DFT results

| formula | symmetry | functional | result |
|---|---|---|---|
| monoclinic CoGeNb2O8 | C2/m | r²SCAN+U, with HSE06's ε∞ | highest vibration at Γ, with the longitudinal shift 845 cm⁻¹; static birefringence 4.04 |
| Sr3Mn2O7 | I4/mmm | r²SCAN, with PBEsol+U's ε∞ | highest vibration at Γ, with the longitudinal shift 691 cm⁻¹; static birefringence 1.97 |
| CoSnTa2O8 | P-421m | r²SCAN+U, with HSE06's ε∞ | highest vibration at Γ, with the longitudinal shift 893 cm⁻¹; static birefringence 0.08 |
| orthorhombic Ca2Ru2O7 | Ima2 | r²SCAN, with HSE06's ε∞ | highest vibration at Γ, with the longitudinal shift 820 cm⁻¹; largest principal refractive index 2.81 |